Simulation summary

| Crystal | Space group | Case | Functional | Remark | Result |
|---|---|---|---|---|---|
| FeV2 | P-3m1 | pressure: 2.5 GPa | DFT-r2SCAN | without LO-TO splitting | maximum zone-center phonon frequency (no LO-TO splitting) 324 cm⁻¹ |
| MoZr5 | C2/m | +2.4% (001) biaxial strain | DFT (LDA) | - | D(E) averaged from about 0.2 eV below to about 0.2 eV above EF 1.418 states/eV per atom |
| CsAlMo2O8 (cesium aluminum molybdate) | P-3m1 | - | HSE06+BSE | - | EB of the lowest-lying direct exciton 2.456 eV; lowest dipole-allowed exciton energy 3.745 eV; refractive index n at 589 nm with electron-hole interaction 1.789 |
| RuCaAs | P-6m2 | - | DFT (LDA) | - | D(E) averaged from about 0.2 eV below to about 0.2 eV above EF 0.894 states/eV per atom |
| B2CSe | I-42d | - | DFT (LDA) | - | harmonic mean of the directional hole effective masses 0.350 m0; polycrystalline shear modulus in the Voigt-Reuss-Hill approximation 192.3 GPa; E_VRH 441.7 GPa; C11 422.0 GPa; C12 78.51 GPa |
| AlCoBa2 | R3m | - | DFT-r2SCAN | - | D(E) averaged from about 0.2 eV below to about 0.2 eV above EF 1.149 states/eV per atom; mean magnitude of the group velocity on the Fermi surface 2.074 10⁵ m/s |
| AlBNAs | R3m | -2% (11-20) biaxial strain | DFT-r2SCAN | - | strain energy per atom 12.81 meV atom⁻¹; direction-averaged in-plane stress σip (positive for tension) -8.387 GPa |
| Zn5HgTe6 | C222 | - | DFT-r2SCAN | - | calculated min. direct gap 1.295 eV |
| GaAl2P3 | P3m1 | at 1 GPa | DFT-r2SCAN | - | a-axis lattice constant 3.851 Å; cell parameter along the c axis 9.428 Å; volumetric mass density 2.971 g/cm^3; mean nearest-neighbour distance 2.357 Å; shortest center-to-vertex distance in the Al coordination polyhedron 2.356 Å; maximum first-shell Al–neighbour separation r_max 2.363 Å |
| AgV5 | P2/m | - | r²SCAN+SOC | - | volume 13.9 Å3/atom |
| Sn2Ge2Te5Se3 | P1 | - | DFT-r2SCAN | doubtful: it relaxed to a cell whose proportions differ from the given one's by over 8% | heat of formation -0.18 eV/atom |
| HfZr2C3 | P3m1 | -1.6% biaxial strain in the (0001) plane | SevenNet-l3i5 (machine-learned potential) | - | strain energy per atom 5.658 meV atom⁻¹; direction-averaged in-plane stress σip (positive for tension) -3.489 GPa |